First-principles data

| Crystal | Symmetry | Theory | Bulk elastic modulus [GPa] |
|---|---|---|---|
| Pd4Zn3Al2 | C2/m, monoclinic | r2SCAN | 152 |